## CdCe2N2Te2 in P42/nmc
r²SCAN+rVV10 results
magnetic moment per atom: 0.00 μ_B/atom

## FeO2H2F in Cc
r2SCAN meta-GGA results
enthalpy of formation: -1.55 eV per atom

## TaNiB2 (tantalum nickel boride) in Pnma
r2SCAN meta-GGA results
crystal density: 11.46 g/cm3
energy above the convex hull of competing phases: -49 meV per atom
atomisation energy per atom: 6.92 eV per atom
D(EF): 0.21 per eV per atom
experiment: TaNiB2 (phase not stated): density 10.1 g/cm³

## MgC2N4H2 in P-4
DFT (PBE) results
computed minimum direct band gap: 4.31 eV

## ErRhIrSi2 (erbium rhodium iridium silicide) in P4/nmm
DFT (PBE) results
enthalpy of formation: -1.06 eV per atom

## KTaS3 (potassium tantalum sulfide) in P63mc
HSEsol results
enthalpy of formation: -1.21 eV per atom

## K2CdN12 in C222
DD-r²SCANH with spin-orbit coupling results
computed E_gap: 6.75 eV

## Ta3Re2C3 (tantalum rhenium carbide) in I4/mmm
r2SCAN meta-GGA results
magnetic moment per atom: 0.00 μ_B/atom